DFT results

CuHg [Cmcm], no spin by r2SCAN meta-GGA → crystallographic density D_x 13.24 g/cc, energy of cohesion 1.98 eV atom⁻¹, electronic DOS g(E_F) 0.265 per eV per atom